First-principles data

interstitial oxygen in amorphous indium gallium zinc oxide (In:Ga:Zn = 2:3:1), site hosting a peroxo group at defect charge 0, one O neighboring Ga at 1.97 Å and In at 2.33 and 2.57 Å, its partner In at 2.28 and 2.43 Å, Fermi level at the bottom of the conduction band, with respect to 1/2 O2 by HSE06 (relaxed in HSE06) (remark: a learned potential made the glass; not checked against measurements, and a related check on crystals missed; one site in one model) -> defect formation energy E^f[X^q] for q = 0 0.91 eV, defect formation energy E^f[X^q] for q = -1 0.00 eV, defect formation energy E^f[X^q] for q = -2 -1.55 eV
Ni(CH2CHCH2)Cp adsorbed on Si-terminated NiSi2(111) precovered with 5.2 H per nm², supercell area of 1.15 nm² by r2SCAN+rVV10//rev-vdW-DF2 (remark: the same calculation in rev-vdW-DF2 missed its lab check on clean surfaces) -> E_f vs. gas-phase Ni(CH2CHCH2)Cp -1.76 eV, ΔE_ads relative to the clean surface (positive = weaker adsorption) 0.18 eV
O vacancy near the amorphous ZrO2/amorphous SiO2 interface, 2.0 Å from interface 2 on the amorphous ZrO2 side, bonded to 3 Zr atoms, E_F at the valence-band top of amorphous ZrO2, relative to molecular O2 by r2SCAN meta-GGA (remark: one site in one model; not converged with the cell's size; not checked against measurements) -> E^f (q = +1) 2.24 eV
CH3CH2O(ads) on PF3-precovered Ir(111) with a PF3 areal density of 2.9 × 10^14 cm⁻², supercell area of 1.03 nm² by rev-vdW-DF2 (remark: this method missed its lab check on clean surfaces) -> E_f [CH4(g)/H2O(g)/H2(g) reference] 1.49 eV, ΔE_ads relative to the clean surface (positive = weaker adsorption) 0.01 eV
adsorbed SiH2Cl on tetragonal WSi2(112) (Si termination, 8.0 Cl/nm² preadsorbed), supercell area of 1.24 nm² by r2SCAN+rVV10//rev-vdW-DF2 (remark: the same calculation in rev-vdW-DF2 missed its lab check on clean surfaces; the surface itself rearranges; the layer rearranges into a higher form than its reference, and a lower one may exist; the layer has a lower arrangement that the search missed; may include a further rebuilding of the surface) -> E_f [SiH4(g)/HCl(g)/H2(g) reference] -1.16 eV, ΔE_ads relative to the clean surface (positive = weaker adsorption) 0.64 eV
near-interface V_O at the 4H-SiC(1-100)/SiO2 interface, 4.4 Å into the amorphous SiO2 from interface 1, at a site bonded to 2 Si, Fermi level at the VBM of 4H-SiC, against O2 molecules by HISS (remark: one site in one model; not checked against measurements) -> E^f (q = +2) 3.54 eV, E^f (q = +1) 5.07 eV, E^f (q = 0) 5.49 eV
O vacancy near the interface of ZrO2/SiO2 on the Si(001) substrate, 1.0 Å into the amorphous ZrO2 from interface 3, the second interface of SiO2 with ZrO2, at a site bonded to 1 Si + 2 Zr, Fermi level at the VBM of Si, against O2 molecules by r2SCAN meta-GGA (remark: one site in one model; not checked against measurements) -> E^f (q = 0) 6.10 eV
H adatom on Ru(10-15) precovered with 2.4 ethylbenzene molecules per nm², 1.69 nm² cell, PhEt: ethylbenzene by rev-vdW-DF2 (remark: this method missed its lab check on clean surfaces) -> E_f [reference species: H2(g)] -0.67 eV